[RPBE//r2SCAN+rVV10] a-Si₂N₂O slab carrying 1.7 NH₂, 3.4 OH and 3.4 NH per nm² of surface, etch step (*N)(*O)2Si(OH) + H2O(g) → (*O)2Si(OH)2 + *NH (H2O breaking the Si-N back bond, with a neighbouring group of the surface as the proton's relay), Si site with initial Si-O bond lengths of 1.62, 1.63 and 1.63 Å and Si-N of 1.71 Å, cleavage of the 1.71 Å bond, 1.18 nm² surface cell (remark: r2SCAN+rVV10 missed its lab check on barriers; a higher saddle may lie on the way; a lower path may exist; its edge-sharing tetrahedra may be unusually reactive; one patch of a glass that a learned potential made; one site of one small amorphous model; the surface is metastable, as it has a lower form): activation energy Ea with respect to the adsorbed reactant state = 1.23 eV, ETS (relative to separated reactants) = 0.80 eV, reverse activation energy = 0.37 eV
[rev-vdW-DF2] splitting of surface-bound CH₃OH into surface-bound CH₂OH and H on the ruthenium (101̄5) surface already carrying 1.8 cyclopentadienyl ligands per square nanometer, periodic surface cell of 1.69 square nanometres (remark: this method missed its lab check on clean surfaces' barriers; the barrier may be too high, as the path starts above the reactants' lowest state; any barrier to entering the layer is left out): transition-state level on the energy profile, with the gas-phase reactant as zero = -0.13 eV
[LDA] (110)-oriented SrTiO₃/SrZrO₃ perovskite superlattice, alternating layers 2 and 2 cation planes thick, mechanically free (remark: not checked against measurements): ΔE vs. 0.5 SrTiO₃ (perovskite) + 0.5 SrZrO₃ (perovskite) = 92.0 meV per formula unit
[HSE06] an As vacancy with added H near the interface of Al2O3 on cation-terminated In0.5Ga0.5As(001), 2.0 Å into the In0.5Ga0.5As from interface 1, the upper cation-terminated (001) face of In0.5Ga0.5As against Al2O3 (remark: one site in one model; the passivant doesn't stay bonded at the defect): spin-only total magnetic moment of the supercell, charge state -2 = 0.00 μB, nearest-neighbor distance of the H atom, to O, charge state -2 = 0.974 Å, IAO partial charge on H (charge state -2) = 0.37 e